DFT results

Within HSE06, an O vacancy holding one H (charge 0; as H on metal; the missing O was bonded to 1 In, 1 Ga and 1 Zn; nearest metals Ga at 1.7 Å, Zn at 1.9 Å, Zn at 2.9 Å, In at 3.1 Å and In at 3.6 Å) in low-density amorphous structure of InGaZnO4 at 5.24 grams per cubic centimetre (remark: not checked against measurements; a learned potential made the glass; it may ionize in a larger cell) is found to have an energy measured from the midpoint of the two neighbouring charge states' energies (never thermodynamically stable if positive) of 0.00 eV.